First-principles data

Co2Cu in P2/m, (001) surface, 18.5 Å film
functional: GGA-PBE
work function: 4.88 eV

PdTiSi2 (1 0 0) surface in Pmn2_1, 3.9 Å film
functional: r²SCAN
work function: 4.60 eV

CuSnO2 in P4mm, sheet, 1 layer
functional: rev-vdW-DF2
remark: doubtful
work function: 5.33 eV

Au2Pd, slab model of the (001) surface, about 12 Å thick, with Li for the outermost Au
functional: GGA-PBE
work function: 2.71 eV

PtZrSi2 (0 1 0) surface in Pmc2_1, 13.9 Å film
functional: GGA-PBEsol
work function: 3.07 eV

Ti2N (dititanium nitride) in I4_1/amd, (0 0 1) slab, 6.5 Å film
functional: LDA
work function: 3.81 eV

SnTiSSe3 in Pm, two-dimensional crystal, 3 layers
functional: PBE+D3(BJ)
work function: 5.70 eV

MoWSi4, slab model of the (010) surface, about 8 Å thick ({001} on the underlying tetragonal axes)
functional: revPBE+SOC
work function: 4.36 eV